{"compound": "(010) 180° DW in polar Pca21-phase ZrO2", "system": "with the tetragonal pattern reversed and the polar layers in register, which is locally Pbca", "method": "DFT-PBEsol", "remark": "not checked against measurements", "wall energy [mJ/m²]": -16.9, "domain-wall migration barrier for a one-step move of the whole wall, oxygen crossing the cation plane [mJ/m²]": 186.5, "ΔP across the domain wall (oxygen crossing the cation plane) [μC cm⁻²]": 132.6}
{"compound": "the 180° domain wall on (010) in polar orthorhombic (Pca21) HfO2", "system": "with the tetragonal pattern reversed and the polar layers in register, which is locally Pbca, strained across the polar axis by 0% along a and +1.5% along b", "method": "DFT-r2SCAN", "remark": "not checked against measurements", "wall energy [mJ/m²]": -12.5, "domain-wall migration barrier for a one-step move of the whole wall, oxygen crossing the cation plane [mJ/m²]": 259.9, "ΔP across the domain wall (oxygen crossing the cation plane) [μC cm⁻²]": 139.5}
{"compound": "(010) 180° DW in polar Pca21-phase Hf0.5Zr0.5O2", "system": "with the tetragonal pattern kept and the polar layers shifted by half a cell, cations ordered in planes that alternate along c, at -3% biaxial strain across the polar axis", "method": "HSE06 on r²SCAN+rVV10 geometries", "remark": "not checked against measurements", "wall energy [mJ/m²]": 356.7, "barrier for rigid one-step wall motion, O staying in its cation tetrahedron [mJ/m²]": 57.8}
{"compound": "the 180° domain wall on (31-40) in wurtzite GaN", "system": "an IDB* with a kink every 3½ cells, whose step moves those kinks, at -3% biaxial strain across the polar axis", "method": "DFT-PBEsol", "remark": "not checked against measurements", "wall energy [mJ/m²]": 422.4, "Ea for one-step motion of the whole domain wall, per unit area [mJ/m²]": 191.3, "polarization change across the domain wall [μC cm⁻²]": 293.4}